Calculated properties

When a MgZn₃O₄(112̄0) slab (space group #160) (6.5-Å-thick slab) is calculated with DFT (PBEsol), the average distance from each atom to its closest neighbor is 1.902 angstrom, the film thickness measured between the outermost atomic centers is 4.887 angstrom and the shortest nearest-neighbor distance is 1.847 angstrom.
When a quartz-type germania(0001) slab (5.8-Å-thick slab) is calculated with rigid-ion Morse (force field), the surface energy γ is 2.29 J m-2.
We ran DFT (r2SCAN) on a (010) film of Ni2GeSi (about 12 Å thick (on the ordered crystal's own axes)) and found that its workfunction is 4.41 eV.
When a 2D sheet of MgSbSe₃ (space group #148) (2 monolayers) is calculated with PBE+D3(BJ), the EA is 4.94 eV.
We ran HSE06@PBE on the (100) surface of SnHfO4 (space group Cmmm) (10.2 Å film) and found that its theoretical band gap is 2.86 eV.
We ran DFT (PBEsol) on Na₃BS₃ (sodium orthothioborate) (space group #15) and found that its electron effective mass is 1.44 m0.
We ran DFT-LDA on BaAl₂P₂ (space group #194) and found that its DOS within ~0.4 eV of EF is 0.120 states/eV per atom.
When O substituting for N (next to 1 Ga and 3 In) in InGaN2 (space group P3m1) (under +1% of biaxial strain in the (0001) plane (on the ordered crystal's own axes), 1 in 18) is calculated with MACE-MPA-0+D3(BJ) (machine-learned potential), the ΔE_sub is -2.73 eV.
We ran TPSS on Ga substituting for Al in NbAl12 (space group Im-3) (1 in 24) (remark: doubtful: it includes the strain energy of another functional's geometry) and found that its ΔE_sub is -0.06 eV.
We ran DFT (PBEsol) on an anti-CdI2-type tantalum hemicarbide(112̄0) slab (6.2-Å-thick slab) and found that its workfunction is 3.69 eV.
When TaSi₄C₅ (space group #156) is calculated with GFN1-xTB (tight binding), the DOS within ~0.4 eV of EF is 0.275 states/eV per atom.
We ran DFT (PBE) on InGa₃Te₄ (space group #121) (remark: doubtful: the cell and its end members may not have kept one structure) and found that its energy of mixing ΔE_mix (reference states: InTe and GaTe, both in space group I4/mcm) is 26.17 meV atom⁻¹.